thermal ALD-Ir on Ir(100) (precursor: Ir(MeCp)(chd), reactant: NH₃), doses: 10 Pa for 2 s then 100 Pa for 10 s, with 5 s purges, chd: 1,3-cyclohexadiene
functional: a mean-field microkinetic model on r2SCAN+rVV10//rev-vdW-DF2 (worse than guessing on published processes)
remark: this model missed its lab check; depends on steps whose barriers are unknown; the precursor already loosens a ligand as it lands; the model has no sink for the precursor's carbon, so any that stays limits growth; no sign that the precursor is stable
highest temperature of the ALD window (scanned from 50 to 400 °C): 400 °C

thermal atomic layer deposition of Ru on Ru(10-11) using RuCp2 and N₂H₄, doses: 10 Pa for 2 s then 100 Pa for 10 s, with 5 s purges
functional: a mean-field microkinetic model on optB88-vdW//rev-vdW-DF2 (worse than guessing on published processes)
remark: this model missed its lab check; the model has no sink for the precursor's carbon, so any that stays limits growth; no sign that the precursor is stable
highest temperature of the ALD window (scanned from 50 to 400 °C): 400 °C

thermal ALD cycle [RhCl(PF₃)₂]2/purge/NH₃/purge/H₂/purge for Rh growth on Rh(111), doses: 10 Pa for 2 s then 100 Pa for 10 s then 100 Pa for 10 s, with 5 s purges
functional: a mean-field microkinetic model on rev-vdW-DF2 (worse than guessing on published processes)
remark: this model missed its lab check
highest temperature of the ALD window (scanned from 50 to 400 °C): 250 °C

Pt deposition on an Pt(111) substrate by thermal ALD with sequential exposures to Pt(CH₂CHCH₂)₂ and then NH₃, doses: 10 Pa for 2 s then 100 Pa for 10 s, with 5 s purges
functional: a mean-field microkinetic model on rev-vdW-DF2 (worse than guessing on published processes)
remark: this model missed its lab check; the precursor already loosens a ligand as it lands; the model has no sink for the precursor's carbon, so any that stays limits growth; no sign that the precursor is stable; rests on which adsorbates are assumed to crowd each other; the precursor may go on decomposing, so the real window may end far lower; the film may be impure; near this end, growth that counts as self-limited may still rise with the dose
highest temperature of the ALD window (scanned from 50 to 400 °C): 325 °C

thermal ALD of TiSi₂ by sequential Ti(CH₃)Cl₃, then SiH₄, then H₂ exposures on Si/Ti-terminated C54-type TiSi₂(131) (axes ordered a < b < c), doses: 10 Pa for 2 s then 100 Pa for 10 s then 100 Pa for 10 s, with 5 s purges
functional: a mean-field microkinetic model on r2SCAN+rVV10//rev-vdW-DF2 (worse than guessing on published processes)
remark: this model missed its lab check; growth from the precursor alone may be false; the model has no sink for the precursor's carbon, so any that stays limits growth; no sign that the precursor is stable; some by-products' volatility is assumed; saturation is unsure, as dense layers rebuild the surface
highest temperature of the ALD window (scanned from 50 to 400 °C): 400 °C

thermal ALD of TiN on N/Ti-terminated TiN(100) from Ti(C6H6)2, then NH3, then H2, doses: 10 Pa for 2 s then 100 Pa for 10 s then 100 Pa for 10 s, with 5 s purges
functional: a mean-field microkinetic model on optB88-vdW//rev-vdW-DF2 (worse than guessing on published processes)
remark: this model missed its lab check; the model lacks some of a nitride's states, so a lack of growth may be false; growth from the precursor alone may be false; the model has no sink for the precursor's carbon, so any that stays limits growth; no sign that the precursor is stable
highest temperature of the ALD window (scanned from 50 to 400 °C): 400 °C